RuNiSi4 [No. 123]
functional: PET-OMat-S (machine-learned potential)
Hill shear modulus: 45.38 GPa
Young's modulus (Voigt–Reuss–Hill average): 123.8 GPa
C11: 218.3 GPa
C12: 100.9 GPa
C13: 131.9 GPa
C33: 207.3 GPa

ordered Mg0.8Zn0.2O [No. 71]
functional: MACE-MPA-0 (machine-learned potential)
Hill shear modulus: 99.81 GPa
Young's modulus (Voigt–Reuss–Hill average): 245.8 GPa
Poisson's ratio νH in the Hill approximation: 0.232
longitudinal sound speed in the polycrystalline material: 8.316 km/s
transverse sound velocity vt of the polycrystalline aggregate: 4.915 km/s
θD from the mean sound velocity: 758.8 K

PdNiGe [Pmn21]
functional: PET-OMat-S (machine-learned potential)
Hill shear modulus: 23.31 GPa
Young's modulus (Voigt–Reuss–Hill average): 65.83 GPa

Ta5NbCN2 [No. 1]
functional: MACE-MPA-0 (machine-learned potential)
Hill shear modulus: 108.7 GPa
Young's modulus (Voigt–Reuss–Hill average): 289.4 GPa
highest phonon frequency at q = 0 for the cell used in the calculation: 630.4 cm-1
E_mix (ref. Ta5NbN3 and Ta5NbC3, both Cm): 12.76 meV per atom
Poisson's ratio νH in the Hill approximation: 0.332
longitudinal sound speed in the polycrystalline material: 5.572 km/s

NaLi2TlTe3 [No. 123]
functional: DFT-PBEsol
Hill shear modulus: 8.67 GPa
Young's modulus (Voigt–Reuss–Hill average): 23.65 GPa
highest phonon frequency at q = 0 for the cell used in the calculation: 230.3 cm-1

AlInPAs [No. 6]
functional: PET-OMat-S (machine-learned potential)
Hill shear modulus: 34.51 GPa
Young's modulus (Voigt–Reuss–Hill average): 87.61 GPa
E_mix (ref. In2PAs and Al2PAs, both Pmn21): 12.74 meV per atom

ordered TaAs0.5P0.5 [No. 44]
functional: PET-OMAD-S (machine-learned potential)
Hill shear modulus: 99.82 GPa
Young's modulus (Voigt–Reuss–Hill average): 255.1 GPa

La3Sc [Pm-3m]
functional: MACE-MPA-0 (machine-learned potential)
Hill shear modulus: 19.52 GPa
Young's modulus (Voigt–Reuss–Hill average): 48.68 GPa
highest phonon frequency at q = 0 for the cell used in the calculation: 135.9 cm-1
ΔH_mix from the Fm-3m end members La and Sc: 18.39 meV per atom
Poisson's ratio νH in the Hill approximation: 0.247
longitudinal sound speed in the polycrystalline material: 3.203 km/s

3C-SiC [F-43m]
functional: DFT (r2SCAN)
Hill shear modulus: 204.5 GPa
Young's modulus (Voigt–Reuss–Hill average): 471.8 GPa
ΔH_mix from the Fd-3m end members C and Si: -361.6 meV per atom
Poisson's ratio νH in the Hill approximation: 0.154
longitudinal sound speed in the polycrystalline material: 12.45 km/s
transverse sound velocity vt of the polycrystalline aggregate: 7.964 km/s
expt.: shear modulus = 191 GPa (β), Young's modulus = 470 GPa (sphalerite), Poisson's ratio = 0.19 (β), longitudinal speed of sound = 11.2 km/s (cubic); SiC (phase not stated): transverse speed of sound = 7.27 km/s

HfTi5N6 [No. 10]
functional: GFN1-xTB (tight binding)
Hill shear modulus: 108.6 GPa
Young's modulus (Voigt–Reuss–Hill average): 280.1 GPa
Poisson's ratio νH in the Hill approximation: 0.290

Cs2Pd3S4 [No. 69]
functional: PET-MAD-S 1.6 (machine-learned potential)
Hill shear modulus: 11.24 GPa
Young's modulus (Voigt–Reuss–Hill average): 29.41 GPa
Poisson's ratio νH in the Hill approximation: 0.309
longitudinal sound speed in the polycrystalline material: 2.877 km/s
transverse sound velocity vt of the polycrystalline aggregate: 1.513 km/s
θD from the mean sound velocity: 168.3 K

Ga4In4As3PSb4 [No. 156]
functional: PET-OMat-S+D3(BJ) (machine-learned potential)
Hill shear modulus: 26.03 GPa
Young's modulus (Voigt–Reuss–Hill average): 66.93 GPa
C11: 89.90 GPa
C12: 38.72 GPa
C13: 24.57 GPa
C33: 112.7 GPa

Cd4S2SeTe [No. 160]
functional: MACE-MPA-0 (machine-learned potential)
Hill shear modulus: 13.28 GPa
Young's modulus (Voigt–Reuss–Hill average): 36.01 GPa
C11: 62.97 GPa
C12: 31.26 GPa
C13: 28.82 GPa
C33: 71.11 GPa

ordered Sn0.5Si0.5O2 [No. 65]
functional: DFT-PBE
Hill shear modulus: 121.5 GPa
Young's modulus (Voigt–Reuss–Hill average): 308.2 GPa

SnPbSi2Ge4 [I-4]
functional: GFN1-xTB (tight binding)
Hill shear modulus: 29.68 GPa
Young's modulus (Voigt–Reuss–Hill average): 77.91 GPa
highest phonon frequency at q = 0 for the cell used in the calculation: 335.4 cm-1
Poisson's ratio νH in the Hill approximation: 0.312
longitudinal sound speed in the polycrystalline material: 4.508 km/s
transverse sound velocity vt of the polycrystalline aggregate: 2.355 km/s

Na2Sb2Te3Se [No. 6]
functional: MACE-MPA-0+D3(BJ) (machine-learned potential)
Hill shear modulus: 18.09 GPa
Young's modulus (Voigt–Reuss–Hill average): 46.11 GPa
highest phonon frequency at q = 0 for the cell used in the calculation: 186.2 cm-1
E_mix (ref. NaSbTe2 and NaSbSe2, both R-3m): 5.299 meV per atom
Poisson's ratio νH in the Hill approximation: 0.275
longitudinal sound speed in the polycrystalline material: 3.283 km/s

NaH [No. 225]
functional: PBEsol+D3
Hill shear modulus: 21.08 GPa
Young's modulus (Voigt–Reuss–Hill average): 48.51 GPa
C11: 48.02 GPa
C12: 10.71 GPa
C44: 22.87 GPa
Poisson's ratio νH in the Hill approximation: 0.151

Sn5S7Se3 [Cm]
functional: PET-OMAD-S+D3(BJ) (machine-learned potential)
Hill shear modulus: 23.85 GPa
Young's modulus (Voigt–Reuss–Hill average): 60.34 GPa
Poisson's ratio νH in the Hill approximation: 0.265

Si
functional: GFN1-xTB (tight binding)
Hill shear modulus: 47.08 GPa
Young's modulus (Voigt–Reuss–Hill average): 119.0 GPa
C11: 129.4 GPa
C12: 61.35 GPa
C44: 58.52 GPa
Poisson's ratio νH in the Hill approximation: 0.264
expt.: shear modulus = 63.7 GPa (300 K), Young's modulus = 170 GPa (single crystal, bulk value), C11 = 165.7 GPa (single crystal, 298 K, adiabatic), C12 = 65 GPa (cubic, single crystal), C44 = 79.5 GPa (cubic, single crystal, 298 K, picosecond acoustics), Poisson's ratio = 0.23 (substrate)

L10 PdPt [P4/mmm]
functional: EAM (force field)
Hill shear modulus: 63.98 GPa
Young's modulus (Voigt–Reuss–Hill average): 177.8 GPa
ΔH_mix from the Fm-3m end members Pt and Pd: 12.12 meV per atom
Poisson's ratio νH in the Hill approximation: 0.390
longitudinal sound speed in the polycrystalline material: 4.566 km/s
transverse sound velocity vt of the polycrystalline aggregate: 1.941 km/s

ScAlO3 [No. 161]
functional: SevenNet-0 (machine-learned potential)
Hill shear modulus: 94.49 GPa
Young's modulus (Voigt–Reuss–Hill average): 242.1 GPa
C11: 352.6 GPa
C12: 160.8 GPa
C13: 106.5 GPa
C33: 247.5 GPa
expt.: ScAlO3 (perovskite, Pnma): shear modulus = 140 GPa (isotropic aggregate)

Cd3ZnTe2Se2 [No. 38]
functional: Stillinger-Weber (force field)
Hill shear modulus: 25.24 GPa
Young's modulus (Voigt–Reuss–Hill average): 65.16 GPa
highest phonon frequency at q = 0 for the cell used in the calculation: 291.3 cm-1
E_mix (ref. Cd3ZnTe4 and Cd3ZnSe4, both Amm2): 15.17 meV per atom
Poisson's ratio νH in the Hill approximation: 0.291
longitudinal sound speed in the polycrystalline material: 3.848 km/s

SnGe2SiO8 [P-1]
functional: rigid-ion Morse (force field)
Hill shear modulus: 143.9 GPa
Young's modulus (Voigt–Reuss–Hill average): 366.5 GPa

BiSb3Se2Te4 [Cm]
functional: PET-MAD-S 1.6+D3(BJ) (machine-learned potential)
Hill shear modulus: 17.30 GPa
Young's modulus (Voigt–Reuss–Hill average): 43.08 GPa